DFT results

When Ba$_{2}$(BO$_{3}$)I (space group P$\bar{3}$m1) is calculated with r²SCAN+rVV10, the total magnetic moment per atom is 0.0 μB/atom.
We ran r2SCAN on Tb2Ge2O7 (space group Fd-3m) (remark: 4f moments left out) and found that its total magnetic moment per atom is 0.0 μB/atom.
When Li$_{8}$TlBi$_{2}$GaO$_{12}$ (space group P2) is calculated with r2SCAN, the total magnetic moment per atom is 0.0 μB/atom.
We ran HSEsol on Ca$_{2}$AcPI$_{4}$ (space group P3m1) and found that its total magnetic moment per atom is 0.0 μB/atom.